DFT results

When theta-Al2O3 [C2/m] is calculated with DFT (r2SCAN), the Debye characteristic temperature from elastic data is 887.4 K. Experiment gives Al2O3 (phase not stated) a Debye temperature of 1034 K (300 K, from elastic constants).

When Cd5ZnSe4Te2 [Cm] is calculated with DFT-PBEsol, the Debye characteristic temperature from elastic data is 181.3 K.

When La2Sc3In2N7 [R3m] is calculated with DFT-PBEsol, the Debye characteristic temperature from elastic data is 498.7 K.

We ran DFT-PBEsol on Zr4CO [P2/m] and found that its Debye characteristic temperature from elastic data is 349.2 K.